- amorphous SiO2 with 1.4 free OH per nm², etch step (*O)3Si(OH) + HF(g) → (*O)3SiF + H2O(g) (HF replacing OH), at the Si that starts bonded to O at 1.62, O at 1.63, O at 1.65 and O at 1.66 Å, whose 1.62 Å bond breaks, 1.45 nm² cell: rev-vdW-DF2//r2SCAN+rVV10 (remark: r2SCAN+rVV10 missed its lab check on barriers; one patch of a glass that a learned potential made; one site of one small amorphous model; the surface is metastable, as it has a lower form) E(TS) − E(adsorbed reactants) 0.94 eV, saddle-point energy relative to the separated-reactant asymptote 0.51 eV, reverse activation energy relative to the adsorbed products 0.96 eV
- Si(111) terminated with one H per outermost Si atom, etch step (*Si)SiH3 + HF(g) → *SiH + SiH3F(g) (HF breaking the last Si-Si back bond), 1.15 nm² supercell: ωB97M-V//r2SCAN+rVV10 (remark: r2SCAN+rVV10 missed its lab check on barriers) forward activation barrier starting from the adsorbed reactant 1.62 eV, saddle-point energy relative to the separated reactants 1.50 eV, reverse activation energy from the adsorbed products 2.61 eV
- amorphous Al2O3 with 7.2 OH per 100 Å² of surface, reaction O-H* + Mo(PhEt)2 → O-Mo(PhEt)(PhEt·H)* (Mo(PhEt)2 = bis(ethylbenzene)molybdenum) at a full inhibitor layer of (dimethylamino)trimethylsilane (bound by SiMe3(NMe2) + H* → SiC3H9* + C2H7N; 2.7 per nm²), surface cell area 1.11 nm²: HSE06-D3(BJ)//r2SCAN+rVV10 (remark: not checked against measurements; a spectator ligand has slipped on or left its metal; crowded by its periodic images; one patch of a glass that a learned potential made; the slab has a lower form) E_TS − E_IS, with the adsorbed state as initial state (IS) 4.53 eV
- β-Si3N4(0001) surface with 6.0 NH2 and 6.0 NH groups per nm², etch step (*N)2SiF2 + NH3(g) → (*N)SiF2(NH2) + *NH (NH3 breaking the Si-N back bond; once the site has reacted with 1 HF; the site also has a dative bond to *NH2), 1.50 nm² supercell: ωB97M-V//r2SCAN+rVV10 (remark: r2SCAN+rVV10 missed its lab check on barriers) forward activation barrier starting from the adsorbed reactant 1.58 eV, saddle-point energy relative to the separated reactants 1.16 eV
- diamond(111), with one H on each top C atom, reaction C-H* + HfCl4 → C-HfCl3* + HCl (ligand exchange on a hydrogen-ended surface), 0.88 nm² supercell: HSE06-D3(BJ)//r2SCAN+rVV10 with a ωB97M-V cluster correction (remark: not checked against measurements) surface reaction barrier from the adsorbed reactant, E_act 3.60 eV, ΔE_TS with reactants at infinite separation as reference 3.12 eV, reverse activation energy from the adsorbed products 1.17 eV, overall energy barrier including desorption (largest rise from any state to a later one) 3.60 eV
- hydroxylated hexagonal La2O3(0001) (10.0 OH/nm²), reaction SiMe3(NMe2) → SiMe3* + NMe2* (with further changes of bonds; SiMe3(NMe2) = (dimethylamino)trimethylsilane), surface cell area 1.20 nm²: optB88-vdW//r2SCAN+rVV10 (remark: r2SCAN+rVV10 missed its lab check on barriers; the slab has a lower form; the surface has many forms, and lower ones may exist) E_TS − E_IS, with the adsorbed state as initial state (IS) 1.14 eV, ΔE‡ relative to the separated reactants 0.26 eV
- amorphous SiCN:H dielectric whose H atomic fraction is 39% (represented by Si36N22C28H54), reaction Si-N + H2S → Si-SH + H-N of one molecule with one Si-N bond, at the bond with the lowest TS energy found: r2SCAN on r2SCAN+rVV10 geometries (remark: barely checked against measurements; the glass is a bond-switching model; probably about 0.2 eV too low, to judge by coupled cluster on molecules; not counting bonds whose product is barely a minimum; the attacked bond doesn't fully break; a higher saddle may lie on the way) E_act with respect to the molecule's most favorable state next to the bond 0.60 eV
- otherwise hydrogen-terminated Ge(110) surface, reaction SbH3(g) → SbH2* + H* (dissociative adsorption) at two bonded surface atoms (bare Ge and bare Ge), 1.36 nm² supercell: RPBE//r2SCAN+rVV10 (remark: r2SCAN+rVV10 missed its lab check on barriers) surface reaction barrier from the adsorbed reactant, E_act 0.59 eV, ΔE_TS with reactants at infinite separation as reference 0.58 eV, reverse barrier 1.75 eV
- Cu2O(100) with a bridging OH density of 5.6 nm⁻², as a model of the native oxide on Cu, reaction O-H* + Hf(NO3)4 → O-Hf(NO3)3* + HNO3, surface cell area 1.43 nm²: r2SCAN+rVV10 (remark: this method missed its lab check on barriers) E_TS − E_IS, with the adsorbed state as initial state (IS) 0.55 eV, ΔE‡ relative to the separated reactants -1.35 eV
- aminated monoclinic HfO2(001), with 3.8 bridging NH2 and 3.8 bridging OH per nm², reaction N-H* + HfCl4 → N-HfCl3* + HCl (first ligand exchange), 1.06 nm² supercell: ωB97M-V//r2SCAN+rVV10 (remark: r2SCAN+rVV10 missed its lab check on barriers; other bonds change too) surface reaction barrier from the adsorbed reactant, E_act 1.96 eV, ΔE_TS with reactants at infinite separation as reference -0.64 eV, reverse activation energy from the adsorbed products 0.15 eV, overall energy barrier including desorption (largest rise from any state to a later one) 2.19 eV
- dimerized (100) face of Si0.5Ge0.5 (2×1 reconstruction, every dimer atom singly Cl-terminated), reaction BCl3 → BCl2* + Cl* (with further changes of bonds, opening one of the surface's Si-Ge bonds), surface cell area 1.22 nm²: r2SCAN+rVV10 (remark: this method missed its lab check on barriers; one random arrangement of the alloy) E_TS − E_IS, with the adsorbed state as initial state (IS) 1.93 eV, ΔE‡ relative to the separated reactants 1.67 eV
- amorphous SiOₓ with x = 1.5 (modelled as Si44O66), reaction Si-Si + NH3 → Si-NH2 + H-Si of one molecule with one Si-Si bond, mean over 3 typical bonds: rev-vdW-DF2 on r2SCAN+rVV10 geometries (remark: barely checked against measurements; the glass is a bond-switching model; probably about 0.2 eV too low, to judge by coupled cluster on molecules; many such bonds gave no path; at some sites it includes the molecule's move from another atom, where it may react more easily) E_act with respect to the molecule's most favorable state next to the bond 2.98 eV
- fluorinated wurtzite ZnO(10-10) with 11.9 F/nm², ligand transfer F* + AlCl(CH3)2 → CH3* + AlFCl(CH3), which hands CH3 to a top Zn atom (originally bonded to 4 F and 1 O), 1.34 nm² supercell: HSE06-D3(BJ)//r2SCAN+rVV10 (remark: r2SCAN+rVV10 missed its lab check on barriers; a higher saddle may lie on the way; a lower path may exist; the surface is metastable, as it has a lower form) forward activation barrier starting from the adsorbed reactant 1.13 eV, saddle-point energy relative to the separated reactants -0.82 eV, reverse activation energy from the adsorbed products 1.39 eV, overall barrier including desorption (largest rise from any state to a later one) 1.87 eV
- pristine TiN(100), reaction Ru(dmbd)(CO)3 → Ru(dmbd)(CO)2* + CO* (Ru(dmbd)(CO)3 = tricarbonyl(2,3-dimethylbutadiene)ruthenium) at a full inhibitor layer of ethanol (bound by EtOH → C2H5O* + ½ H2; 6.7 per nm²), less one molecule per cell,, surface cell area 1.78 nm²: rev-vdW-DF2//r2SCAN+rVV10 (remark: not checked against measurements; its electronic state is in doubt) E_TS − E_IS, with the adsorbed state as initial state (IS) 2.14 eV
- Si(001) 2×1 surface, H-terminated away from the reaction site, with one C atom immediately beneath the site, reaction Cl* + H* → HCl(g) (recombinative desorption) at the two atoms of one dimer (Si-Cl and Si-H), 2.36 nm² supercell: HSE06-D3(BJ)//r2SCAN+rVV10 with a CCSD(T) cluster correction (remark: r2SCAN+rVV10 missed its lab check on barriers; no saddle was found) E_act 3.14 eV
- O-precovered W(110) (θ = 0.5 ML, threefold hollows, 2×1 structure), reaction Hf(NEtMe)4 → C12H31HfN4* + H* (by C-H scission, on the surface's metal atoms; Hf(NEtMe)4 = tetrakis(ethylmethylamido)hafnium), surface cell area 1.13 nm²: optB88-vdW//r2SCAN+rVV10 (remark: r2SCAN+rVV10 missed its lab check on barriers; crowded by its periodic images) E_TS − E_IS, with the adsorbed state as initial state (IS) 0.42 eV, ΔE‡ relative to the separated reactants -2.06 eV
- amorphous InGaZnO4 with 6.9 OH per nm², reaction O-In(acac)2* + H2O → O-In(OH)(acac)* + Hacac (co-reactant's ligand exchange; following O-H* + In(acac)3 → O-In(acac)2* + Hacac; the grafted In is bonded to two O of the surface), 1.16 nm² cell: rev-vdW-DF2//r2SCAN+rVV10 (remark: r2SCAN+rVV10 missed its lab check on barriers; a higher saddle may lie on the way; one patch of a glass that a learned potential made) surface reaction barrier from the adsorbed reactant, E_act 1.04 eV, ΔE_TS with reactants at infinite separation as reference 0.14 eV, reverse reaction barrier measured from an intermediate 0.14 eV, overall energy barrier including desorption (largest rise from any state to a later one) 1.97 eV
- β-ZrF4 (100) facet, ligand transfer F* + AlCl(CH3)2 → Cl* + AlF(CH3)2, which hands Cl to a top Zr atom (originally bonded to 6 F; already with 1 Cl in place of as many F), 1.54 nm² supercell: RPBE//r2SCAN+rVV10 (remark: r2SCAN+rVV10 missed its lab check on barriers; a higher saddle may lie on the way; a lower path may exist) forward activation barrier starting from the adsorbed reactant 0.71 eV, saddle-point energy relative to the separated reactants 0.37 eV, reverse activation energy from the adsorbed products 0.49 eV, overall barrier including desorption (largest rise from any state to a later one) 1.11 eV
- clean (111) surface of Pt, reaction Cl* + SiMe3* → SiMe3Cl (ligand's removal by a reducing agent's fragment; following SiMe3Cl → SiMe3* + Cl*; the grafted Si is bonded to one Pt of the surface), 1.07 nm² supercell: rev-vdW-DF2//r2SCAN+rVV10 (remark: not checked against measurements; its electronic state is in doubt) E_act 1.26 eV, reverse activation energy from the adsorbed products 0.81 eV
- (0001) surface of ruthenium carrying 8.9 O per nm² on the terrace, etch step *RuO2 + *O → RuO3(g) (the Ru is an adatom, and takes O from the terrace), 1.01 nm² supercell: rev-vdW-DF2//r2SCAN+rVV10 (remark: not checked against measurements) E_act 0.49 eV, reverse activation energy from the adsorbed products 0.08 eV, overall barrier including desorption (largest rise from any state to a later one) 3.70 eV
- α-AlF3(01-12) (CN = 5 site), ligand transfer F* + Sn(acac)2 → acac* + SnF(acac), which hands acac to a top Al atom (originally bonded to 5 F), 1.92 nm² supercell: RPBE//r2SCAN+rVV10 (remark: r2SCAN+rVV10 missed its lab check on barriers; a higher saddle may lie on the way; a lower path may exist; the saddle covers only a later part of the step; the saddle may be that of another motion) E_TS − E_IS 0.61 eV, saddle-point energy relative to the separated reactants 0.23 eV, overall barrier including desorption (largest rise from any state to a later one) 0.61 eV
- H-covered In0.25Ga0.75N(0001), reaction Mg(C5H5)2(g) + H* → MgC5H5* + C5H6(g) (exchange with a surface group; the molecule's C atom bonds to the surface group's H atom, and the rest of the molecule stays on the surface) at a surface Ga atom, H on three top atoms in four, 1.11 nm² cell: r2SCAN+rVV10 (remark: not checked against measurements; one random arrangement of the alloy) activation barrier from an intermediate 1.22 eV, ΔE_TS with reactants at infinite separation as reference 0.09 eV, reverse reaction barrier measured from an intermediate 0.46 eV, overall energy barrier including desorption (largest rise from any state to a later one) 1.81 eV
- (110) surface of niobium carrying 3.3 F per nm² on the terrace, etch step *NbOF + *F → NbOF2(g) (the Nb is an adatom, and takes F from the terrace), 1.23 nm² supercell: r2SCAN+rVV10 (remark: not checked against measurements; a higher saddle may lie on the way; its electronic state is in doubt) E_act 0.63 eV
- otherwise unpassivated GaN(11-20) surface, reaction NH3(g) + CH3* → NH2* + CH4(g) (exchange with a surface group; the molecule's H atom bonds to the surface group's C atom, and the rest of the molecule stays on the surface) at a surface Ga atom, neighbouring N site occupied by H, cell area 1.14 nm²: RPBE//r2SCAN+rVV10 (remark: not checked against measurements; the products lie above the transition state; the saddle covers only part of the step) surface reaction barrier from the adsorbed reactant, E_act 1.75 eV, ΔE_TS with reactants at infinite separation as reference 0.72 eV, overall energy barrier including desorption (largest rise from any state to a later one) 1.75 eV